Computed values

According to HSE, a (100)-oriented slab of CuIn<sub>2</sub>Pd<sub>8</sub> (~13 Å thick, indexed on the ordered crystal's axes, outermost In replaced by Sn) has a calculated band gap of 0.0 eV.
At the optPBE-vdW level, the (1 0 0) facet of tetragonal Fe<sub>8</sub>Zn (space group I4/mmm, no. 139) (8.4 Å thick layer) shows a calculated band gap of 0.0 eV.